Calculated properties

SOGGA run on CuRuP (F-43m) finished: calculated band gap = 0.00 eV